Calculated properties

Ni2Te [P63/mmc] was studied in MACE-MPA-0 (machine-learned potential), where its enthalpy of formation equals 0.01 eV atom⁻¹.
SrMgAu2Ge2 [P-3m1] was studied in MS0 (remark: doubtful: it includes the strain energy of another functional's geometry), where its enthalpy of formation equals -0.63 eV atom⁻¹.
Sc2Co5IrB4 [Cmmm] was studied in PET-OMat-S (machine-learned potential), where its enthalpy of formation equals -0.55 eV atom⁻¹.
K2OsO2Br2Cl2 [Fmmm] was studied in r2SCAN+D3(BJ)-ATM, where its enthalpy of formation equals -1.45 eV atom⁻¹.
Ba3Bi2 [R-3] was studied in r2SCAN+D4 (remark: doubtful: it includes the strain energy of another functional's geometry), where its enthalpy of formation equals -1.18 eV atom⁻¹.
Nb3AlC [Pm-3m] was studied in N12, where its enthalpy of formation equals -0.28 eV atom⁻¹.
Tl2Ga2AlAs5 [R3m] was studied in PET-OMAD-S (machine-learned potential), where its enthalpy of formation equals -0.11 eV atom⁻¹.
BaCaZnSb2 [Cmc21] was studied in LDA (remark: doubtful: it includes the strain energy of another functional's geometry), where its enthalpy of formation equals -0.87 eV atom⁻¹.
Hf2SnN MAX phase [P63/mmc] was studied in SevenNet-0 (machine-learned potential), where its enthalpy of formation equals -1.09 eV atom⁻¹.
Within r²SCAN, LaAu2GeSi [I4mm] is found to have an enthalpy of formation of -0.68 eV atom⁻¹.
Within HSE06, CoGe2Al6 [P-62m] (remark: doubtful: it includes the strain energy of another functional's geometry) is found to have an enthalpy of formation of -0.12 eV atom⁻¹.
Within HSE06, YTlGeI6 [P312] is found to have an enthalpy of formation of -1.08 eV atom⁻¹.
Within r²SCAN, MgHg2Zn3O6 [P3m1] is found to have an enthalpy of formation of -1.32 eV atom⁻¹.
ordered Mg0.25Zn0.75S0.5Se0.5 [C2] was studied in r²SCAN, where its enthalpy of formation equals -1.07 eV atom⁻¹.
Al3BP3Sb [P3m1] was studied in OFR2, where its enthalpy of formation equals -0.17 eV atom⁻¹.
ordered SrSe0.8Te0.2 [I4/m] was studied in r2SCAN+D4 (remark: doubtful: it includes the strain energy of another functional's geometry), where its enthalpy of formation equals -2.29 eV atom⁻¹.
Within BEEF-vdW, PbSe [I4/mmm] is found to have an enthalpy of formation of -0.60 eV atom⁻¹. As measured, PbSe (Fm-3m) has a formation enthalpy of -0.5332 eV/atom (298 K).
Within rev-vdW-DF2, Cd2HgSeTe2 [Cm] (remark: doubtful: it includes the strain energy of another functional's geometry) is found to have an enthalpy of formation of -0.40 eV atom⁻¹.
Zr2NiAl [Pmm2] was studied in SCAN+rVV10, where its enthalpy of formation equals -0.34 eV atom⁻¹.
Within r²SCAN, ordered AgIn0.5Al0.5Te2 [I-4] is found to have an enthalpy of formation of -0.41 eV atom⁻¹.
LaAu2AgGa2 [P-3m1] was studied in r²SCAN, where its enthalpy of formation equals -0.57 eV atom⁻¹.
Within BLYP, ordered Sc0.5In0.5N [R-3m] is found to have an enthalpy of formation of -0.70 eV atom⁻¹.
Within MS-B86bl, MgHg2O3 [P3m1] is found to have an enthalpy of formation of -0.82 eV atom⁻¹.
ordered Hf0.25Zr0.75C [Pm-3m] was studied in PBEsol, where its enthalpy of formation equals -0.96 eV atom⁻¹.
Within LDA, MgScCu4 [F-43m] (remark: doubtful: it includes the strain energy of another functional's geometry) is found to have an enthalpy of formation of -0.23 eV atom⁻¹.
wurtzite aluminum arsenide was studied in PET-OMAD-S (machine-learned potential), where its enthalpy of formation equals -0.43 eV atom⁻¹. In experiments on AlAs (F-43m), the formation enthalpy is -27.8 kcal/mol, or -0.603 eV/atom (298 K).
Within SG4, ordered In2P0.5As0.5Bi [P-42m] is found to have an enthalpy of formation of 0.04 eV atom⁻¹.
TaNb3Mo3Pt [Pmmm] was studied in r²SCAN, where its enthalpy of formation equals -0.27 eV atom⁻¹.
MgLiCuZn [F-43m] was studied in vdW-DF3-opt1, where its enthalpy of formation equals -0.08 eV atom⁻¹.
In5GaS8 [I-4] was studied in PET-OMAD-S (machine-learned potential), where its enthalpy of formation equals -0.52 eV atom⁻¹.
Within optB88-vdW, TiV2Mn3 [P4/mmm] (remark: doubtful: it includes the strain energy of another functional's geometry) is found to have an enthalpy of formation of -0.26 eV atom⁻¹.
ordered Cd0.75Hg0.25S0.25Te0.75 [P3m1] was studied in LDA, where its enthalpy of formation equals -0.34 eV atom⁻¹.